Simulation summary

compound	symmetry	theory	result
VMn4Ru	C2	DFT (r2SCAN)	magnitude of C_Q(Ru) 37.0 MHz; highest nuclear quadrupole resonance frequency of ruthenium 11.1 MHz
MgHg(SO4)2	C2/m	DFT (r2SCAN)	magnitude of C_Q(S) 2.97 MHz; highest nuclear quadrupole resonance frequency of sulfur 1.50 MHz
Mg2Au8Zn	Immm	DFT (r2SCAN)	magnitude of C_Q(Zn) 15.7 MHz; highest nuclear quadrupole resonance frequency of zinc 4.70 MHz
C13H10BrN3O	P-1	r²SCAN+rVV10	magnitude of C_Q(Br) 568 MHz; highest nuclear quadrupole resonance frequency of bromine 284 MHz
BaPd2Sb2	I4/mmm	r²SCAN+rVV10	magnitude of C_Q(Pd) 18.1 MHz; highest nuclear quadrupole resonance frequency of palladium 5.43 MHz; antimony electric field gradient (V_zz) 21.5 ×10²¹ V/m²; asymmetry parameter of the electric field gradient at Sb 0.00; magnitude of C_Q(Sb) 283 MHz; highest nuclear quadrupole resonance frequency of antimony 84.9 MHz
Sc2NiSn6	Cmmm	DFT (r2SCAN)	magnitude of C_Q(Ni) 6.03 MHz; highest nuclear quadrupole resonance frequency of nickel 3.04 MHz
MgMnSe2	R3m	r²SCAN+rVV10	magnitude of C_Q(Mn) 2.20 MHz; highest nuclear quadrupole resonance frequency of manganese 0.641 MHz
CsAl(SeO4)2	P-3	DFT (r2SCAN)	magnitude of C_Q(Al) 0.090 MHz; highest nuclear quadrupole resonance frequency of aluminum 0.027 MHz; selenium electric field gradient (V_zz) -7.06 ×10²¹ V/m²; asymmetry parameter of the electric field gradient at Se 0.00